Simulation summary

Calculations on triclinic (H$_3$O)BF$_4$ [No. 2] with r2SCAN+rVV10 yield a mean on site force constant (H) of 239 N/m, a mean on site force constant (B) of 596 N/m, a mean on site force constant (O) of 759 N/m and a mean on site force constant (F) of 226 N/m.

With DFT (r2SCAN), we obtain for monoclinic Ga$_2$Ge$_2$O$_7$ [No. 12] a theoretical band gap of 3.3 eV.

With HSE06 + spin-orbit coupling, we obtain for CB electrons in wurtzite InP [No. 186] a highest power factor over relaxation time (with a coefficient of at least 100 microvolt per K, 300 K) of 1.2 ×10¹⁰ W/(m K² s) and a highest power factor over relaxation time (with a coefficient of at least 100 microvolt per K, 600 K) of 3.5 ×10¹⁰ W/(m K² s).

With DFT (r2SCAN), we obtain for tetragonal ThPd$_2$Si$_2$ [No. 139] a rms displacement along one axis at 0 K (Th) of 0.029 Å, a rms displacement along one axis at 0 K (Pd) of 0.039 Å and a rms displacement along one axis at 0 K (Si) of 0.049 Å.

With r2SCAN and r2SCAN+rVV10, we obtain for triclinic BaAu$_2$SiSeS$_3$ [No. 1] (remark: signs depend on the cell's orientation) a Pockels coefficient (r12) of 0.44 pm/V, a Pockels coefficient (r41) of 0.31 pm/V, a Pockels coefficient (r51) of -0.30 pm/V, a Pockels coefficient (r42) of -0.29 pm/V, a Pockels coefficient (r63) of 0.25 pm/V and a Pockels coefficient (r43) of 0.21 pm/V.

Calculations on Hg2ZnS3 [Cmc21] with DFT (r2SCAN) yield a highest mode slope of 7.8 cm-1/GPa, a highest mode Gruneisen parameter of 1.60, a least Gruneisen parameter of modes from 50 cm-1 of 0.0 and a bulk modulus of 64 GPa.

With HSE06 + spin-orbit coupling, we obtain for electrons in Bi12SnO20 [I23] a Seebeck coefficient at 900 K (doping 1e+18 per cm³) of -679 μV/K, a Seebeck coefficient at 900 K (doping 1e+19 per cm³) of -481 μV/K, a Seebeck coefficient at 900 K (doping 1e+20 per cm³) of -285 μV/K and a Seebeck coefficient at 900 K (doping 1e+21 per cm³) of -106 μV/K.

With HSE06 + spin-orbit coupling, we obtain for CB electrons in hexagonal CaZnGe [No. 187] a highest power factor over relaxation time (300 K) of 1.5 ×10¹⁰ W/(m K² s), a highest power factor over relaxation time (600 K) of 1.7 ×10¹⁰ W/(m K² s) and a highest power factor over relaxation time (900 K) of 0.82 ×10¹⁰ W/(m K² s).